Calculated properties

At the r2SCAN+rVV10 level, Al(111) [Fm-3m]/FeSn₂(100) [I4/mcm] shows a work of separation of 2.61 J m⁻², a minimum distance across the interface d_min of 2.42 angstrom and a contact potential V_c of 0.173 eV.
According to r2SCAN+rVV10, Cu(111) bonded to Al-terminated V₂AlC(0001) has a work of separation of 3.46 J m⁻², a W_ad (capped at 2γ_metal) of 3.46 J m⁻², a θ_c of 30.0 degrees and an interface spacing of 2.15 angstrom.
According to r2SCAN+rVV10, P63/mmc Cd(0001) on I4122 CdAs2(100) (remark: this method failed a lab check: work of separation) has a work of separation of 0.686 J m⁻².
At the r2SCAN+rVV10 level, CuScS₂(11-20) [P3m1]/MoSe₂(0001) [P6₃/mmc] shows a work of separation of 0.397 J m⁻², a minimum distance across the interface d_min of 3.15 angstrom and a potential step due to the interface dipole of 0.185 eV.
According to r2SCAN+rVV10, Sr₄As₂O(101) [I4/mmm]/TiO₂(100) [P4₂/mnm], lattice match 2 has a work of separation of 1.07 J m⁻², a minimum distance across the interface d_min of 2.38 angstrom and a potential step due to the interface dipole of -2.70 eV.
At the r2SCAN+rVV10 level, SrS(100) [Fm-3m]/LiAlGe(100) [F-43m] shows a work of separation of 1.02 J m⁻², a minimum distance across the interface d_min of 2.35 angstrom and a potential step due to the interface dipole of -2.36 eV.
At the r2SCAN+rVV10 level, TaN(100) [Fm-3m]/BN(0001) [P6₃/mmc] (remark: this method failed a lab check: work of separation) shows a work of separation of 0.528 J m⁻².
According to r2SCAN+rVV10, Ca₃PN(110) [Pm-3m]/CuGaS₂(101) [I-42d] has a work of separation of 1.43 J m⁻², a minimum distance across the interface d_min of 1.85 angstrom and a potential step due to the interface dipole of -2.16 eV.
According to r2SCAN+rVV10, LaSeF(10-10) [P6₃/mmc]/Ag₂ZnSiS₄(010) [Pc] has a work of separation of 0.407 J m⁻², a minimum distance across the interface d_min of 2.03 angstrom and a potential step due to the interface dipole of -0.934 eV.
At the r2SCAN+rVV10 level, Na(110) [Im-3m]/ScVO₄(100) [I4₁/amd] (remark: this method failed a lab check: work of separation) shows a work of separation of 1.04 J m⁻².
At the r2SCAN+rVV10 level, Tl(0001) on Al2O3(0001) (corundum structure) (remark: this method failed a lab check: a work of adhesion's change between two substrates) shows a work of separation of 0.620 J m⁻², a W_ad (capped at 2γ_metal) of 0.623 J m⁻² and a θ_c of 70.9 degrees.
At the r2SCAN+rVV10 level, I41/amd Sn(110) on Pm-3m ScPt(111), fit 3 shows a work of separation of 2.51 J m⁻², a minimum distance across the interface d_min of 2.77 angstrom and a contact potential V_c of 0.161 eV.
At the r2SCAN+rVV10 level, Fe₃Si(111) [Fm-3m]/ZrCl₂(0001) [R3m] (remark: this method failed a lab check: work of separation) shows a work of separation of 0.443 J m⁻².
According to r2SCAN+rVV10, B₄C(010) [Cm]/As₂Te₃(100) [C2/m] has a work of separation of 1.19 J m⁻², a minimum distance across the interface d_min of 2.04 angstrom and a potential step due to the interface dipole of 0.129 eV.
At the r2SCAN+rVV10 level, CaMg₂Sb₂(10-11) [P-3m1]/WSe₂(0001) [P6₃/mmc] shows a work of separation of 0.320 J m⁻², a minimum distance across the interface d_min of 2.86 angstrom and a potential step due to the interface dipole of -0.0219 eV.
According to r2SCAN+rVV10, Pt(100) [Fm-3m]/CdS(10-10) [P6₃mc], lattice match 4 (remark: this method failed a lab check: work of separation) has a work of separation of 1.83 J m⁻².